Calculated properties

orthorhombic Mn3Ir2Pt3 in Ibam was studied in DFT (PBE), where its net moment equals 0.47 μB per atom. orthorhombic Ti2TaVSi4 in Pmm2 (+1% biaxial strain in the (001) plane) was studied in DFT (PBE), where its lattice constant a equals 2.955 Å, its lattice constant b equals 8.304 Å, its lattice constant c equals 4.871 Å, its density equals 6.112 g/cm³, its mean distance to the nearest neighbour equals 2.635 Å and its shortest distance from Ti to its first shell of neighbours equals 2.640 Å. NaInGeS4 in P63 was studied in GLLB-SC, where its mean electron mass equals 0.24 electron masses. GeSn5O6 in P4mm was studied in rev-vdW-DF2, where its density equals 6.094 g/cm³, its mean distance to the nearest neighbour equals 2.210 Å, its lattice constant a equals 3.807 Å, its lattice constant c equals 14.33 Å and its mean distance from the Ge site to its 4 nearest neighbours equals 2.134 Å.